DFT results

CaRuPb2O6 [R-3]
functional: OFR2
ΔHf: -1.55 eV/atom

Pt-Pd-Zn-Ag compound Pt4Pd4ZnAg [C2/m, No. 12]
functional: PET-MAD-S 1.6 (machine-learned potential)
ΔHf: -0.13 eV/atom

Ta-Ru-Ir-Al compound Ta2Ru3IrAl2 [P4mm, No. 99]
functional: MACE-MPA-0 (machine-learned potential)
ΔHf: -0.67 eV/atom

CdHgC4N4S4 [I-4, No. 82]
functional: rVV10
remark: doubtful: it includes the strain energy of another functional's geometry
ΔHf: 0.08 eV/atom

zinc cadmium telluride Zn5CdTe6 [P31m, No. 157]
functional: PET-OMAD-S (machine-learned potential)
ΔHf: -0.39 eV/atom

La-Zr-Ni compound LaZrNi2 [Amm2, No. 38]
functional: HSE06 hybrid DFT
ΔHf: -0.25 eV/atom

beta-BiTaO4
functional: HSE06 hybrid DFT
ΔHf: -2.25 eV/atom

beryllium zinc selenide BeZn3Se4 [Pm, No. 6]
functional: vdW-DF2
ΔHf: -0.74 eV/atom